DFT results

Al1 Ga1 S3 (Cc, #9); r2SCAN; highest electromechanical coupling k² in the thickness-shear mode 1.4 %; maximum e31,f of a clamped film 0.27 C/m2; largest piezoelectric energy harvesting (PEH) figure of merit 0.77 GPa